First-principles data

[DD-RSH-CAM] β-Ga2O3 in C2/m, interstitial Mg: nearest-neighbor Mg-O distance (charge state +2) = 1.90 Å
[HSE06] ordered Hf0.5Zr0.5O2 in P-1, magnesium at the hafnium position (Mg_Hf), chemically ordered alloy (remark: this charge state isn't settled): nearest-neighbor Mg-O distance (charge state -2) = 2.04 Å, off-centre displacement of the Mg atom at charge -2 = 0.09 Å
[HSE06] ferroelectric LiTaO3 in R3c, Mg on Li's site: nearest-neighbor Mg-O distance (charge state +1) = 2.04 Å, off-centre displacement of the Mg atom at charge +1 = 0.08 Å, nearest-neighbor Mg-O distance (charge state 0) = 2.03 Å, off-centre displacement of the Mg atom at charge 0 = 0.09 Å
[DD-RSH-CAM] anatase TiO2 in I41/amd, interstitial Mg: nearest-neighbor Mg-O distance (charge state +2) = 1.91 Å, nearest-neighbor Mg-O distance (charge state +1) = 1.90 Å